First-principles data

In-Ga-O in the amorphous phase (In:Ga at. ratio 1:1), O atom (bonded to 1 In and 2 Ga; 3.17 Å from the defect) at an O vacancy (charge +2; the missing O was bonded to 1 In and 2 Ga; nearest metals Ga at 1.9 Å, In at 2.5 Å, Ga at 2.7 Å, In at 3.4 Å and Ga at 3.5 Å); HSE06 on r2SCAN geometries (remark: such values missed their lab check; a learned potential made the glass; includes a lasting rearrangement of the glass); ¹⁷O quadrupole coupling constant (C_Q): 5.06 MHz
amorphous In-Ga-Zn oxide (In:Ga:Zn = 1:3:6), O atom (bonded to 1 In and 3 Zn at 1.93 to 2.14 Å), defect-free, quenched sample 3; LAK on r2SCAN geometries (remark: such values missed their lab check; a learned potential made the glass); ¹⁷O quadrupole coupling constant (C_Q): -1.92 MHz
a-InGaZnO (In:Ga:Zn = 5:1:6), O atom (bonded to 1 In and 3 Zn; 2.90 Å from the defect) at an O vacancy holding one H (charge -1; as H on metal; the missing O was bonded to 1 In and 3 Zn; nearest metals Zn at 1.6 Å, Zn at 1.8 Å, In at 2.0 Å, Zn at 2.2 Å and Zn at 3.1 Å); LAK on r2SCAN geometries (remark: such values missed their lab check; a learned potential made the glass; it may ionize in a larger cell; metals trap two of the electrons, and in HSE06 such forms are almost never as stable as charge +1); ¹⁷O quadrupole coupling constant (C_Q): -2.73 MHz
amorphous InGaZnO$_{4}$, O atom (bonded to 1 In, 2 Ga and 1 Zn at 1.90 to 2.25 Å), defect-free, melt-quenched sample 3; HSE06 on r2SCAN geometries (remark: such values missed their lab check; a learned potential made the glass); ¹⁷O quadrupole coupling constant (C_Q): 3.46 MHz
amorphous In-Ga-Zn oxide (In:Ga:Zn = 1:1:2), O atom (bonded to 1 In and 2 Ga; 2.73 Å from the defect) at an O vacancy holding one H (charge +1; as H on metal; the missing O was bonded to 2 Ga and 1 Zn; nearest metals Ga at 1.7 Å, Ga at 1.9 Å, Zn at 2.0 Å, In at 3.2 Å and Zn at 3.4 Å); HSE06 on r2SCAN geometries (remark: such values missed their lab check; a learned potential made the glass); ¹⁷O quadrupole coupling constant (C_Q): 6.49 MHz
amorphous In-Ga oxide (In:Ga = 1:5), O atom (bonded to 3 Ga at 1.88 to 1.95 Å) (the higher in coupling of 2 such), defect-free, quenched sample 2; LAK on r2SCAN geometries (remark: such values missed their lab check; a learned potential made the glass); ¹⁷O quadrupole coupling constant (C_Q): 4.39 MHz
amorphous In-Ga-Zn oxide (In:Ga:Zn = 2:1:1), O atom (bonded to 1 In, 1 Ga and 1 Zn; 3.36 Å from the defect) at an O vacancy holding one H (charge -1; as H on metal; the missing O was bonded to 2 In and 2 Zn; nearest metals Zn at 1.5 Å, Zn at 2.1 Å, In at 2.5 Å, In at 2.5 Å and In at 2.9 Å); LAK on r2SCAN geometries (remark: such values missed their lab check; a learned potential made the glass; it may ionize in a larger cell; metals trap two of the electrons, and in HSE06 such forms are almost never as stable as charge +1; includes a lasting rearrangement of the glass); ¹⁷O quadrupole coupling constant (C_Q): 3.24 MHz
a-InGaZnO (In:Ga:Zn = 3:1:1), O atom (bonded to 4 In; 3.76 Å from the defect) at an O vacancy (charge 0; the missing O was bonded to 3 In; nearest metals In at 1.7 Å, In at 2.0 Å, In at 2.6 Å, Zn at 3.3 Å and In at 3.6 Å); DFT-r2SCAN (remark: such values missed their lab check; a learned potential made the glass); ¹⁷O quadrupole coupling constant (C_Q): -2.51 MHz; electric field gradient asymmetry parameter: 0.89
amorphous In-Ga-Zn oxide (In:Ga:Zn = 3:1:2), O atom (bonded to 2 In and 2 Zn; 3.33 Å from the defect) at an O vacancy holding one H (charge +1; as H on metal; the missing O was bonded to 3 In and 1 Zn; nearest metals Zn at 2.0 Å, In at 2.2 Å, In at 2.5 Å, In at 2.5 Å and In at 3.6 Å); LAK on r2SCAN geometries (remark: such values missed their lab check; a learned potential made the glass); ¹⁷O quadrupole coupling constant (C_Q): -2.44 MHz
amorphous In-Zn oxide (In:Zn = 2:1), O atom (bonded to 3 In; 2.74 Å from the defect) at an O vacancy holding one H (charge +1; as H on metal; the missing O was bonded to 3 In; nearest metals In at 1.8 Å, In at 2.1 Å, In at 3.5 Å, In at 3.6 Å and In at 3.6 Å); LAK on r2SCAN geometries (remark: such values missed their lab check; a learned potential made the glass; includes a lasting rearrangement of the glass); ¹⁷O quadrupole coupling constant (C_Q): 4.89 MHz
a-InGaZnO (In:Ga:Zn = 1:1:4), O atom (bonded to 4 Zn; 3.66 Å from the defect) at interstitial H (charge +1; as a hydroxyl; nearest metals Zn at 2.3 Å, Zn at 2.4 Å, Zn at 2.5 Å, Zn at 2.6 Å and In at 2.7 Å); LAK on r2SCAN geometries (remark: such values missed their lab check; a learned potential made the glass); ¹⁷O quadrupole coupling constant (C_Q): 2.05 MHz
amorphous In-Ga-Zn oxide (In:Ga:Zn = 5:1:3), O atom (bonded to 4 In at 2.11 to 2.32 Å), defect-free, quenched sample 4; LAK on r2SCAN geometries (remark: such values missed their lab check; a learned potential made the glass); ¹⁷O quadrupole coupling constant (C_Q): 2.97 MHz